Calculated properties

With PBE0@PBE, we obtain for GeF$_2$ [Pnma, no. 62] (under biaxial strain of -1.5% in the (001) plane) a calculated band gap of 5.98 eV.

With PBE, we obtain for CdZn$_5$S$_5$Se [P3m1, no. 156] (under biaxial strain of -1% in the (11$\bar{2}$0) plane) a lattice constant a of 3.909 Å, a lattice constant c of 19.20 Å, a density of 4.395 g/cm³, a mean distance to the nearest neighbour of 2.368 Å, a shortest distance from Se to its first shell of neighbours of 2.431 Å and a longest distance from Se to its first shell of neighbours of 2.460 Å.

With PBE, we obtain for ordered Ba$_{0.5}$Ca$_{0.5}$HfO$_3$ [Fm$\bar{3}$m, no. 225] a calculated band gap of 3.68 eV.

With EAM (force field), we obtain for NiPtAg$_2$Cu$_4$ intermetallic [P4/mmm, no. 123] (under biaxial strain of +1.2% in the (001) plane) an energy relative to the unstrained cell of 0.791 meV/atom and a mean in-plane stress, positive in tension of 0.805 GPa.

With GFN1-xTB (tight binding), we obtain for ZrSi$_5$C$_6$ [P3m1, no. 156] an elastic constant C44 of -79.86 GPa.

Calculations on ordered Na$_{0.5}$Li$_{0.5}$Cl$_{0.5}$Br$_{0.5}$ [R3m, no. 160] with MS2 (remark: doubtful: it includes the strain energy of another functional's geometry) yield an energy of formation of -1.81 eV/atom.

Calculations on the gallium aluminum arsenide Ga$_5$AlAs$_6$ [Cm, no. 8] (under biaxial strain of -0.75% in the (001) plane) with GFN1-xTB (tight binding) yield an energy relative to the unstrained cell of 0.768 meV/atom and a mean in-plane stress, positive in tension of -0.800 GPa.

With PET-OMAD-S (machine-learned potential), we obtain for the tungsten vanadium nitride WVN$_2$ [Pmm2, no. 25] (remark: without LO-TO splitting) a top optical phonon of 611 cm-1.